{"compound": "Ni2Pd2Mn3", "space_group": "R3m, rhombohedral", "method": "MACE-MPA-0 (machine-learned potential)", "remark": "not the ground state", "elastic constant C44 [GPa]": 68.88}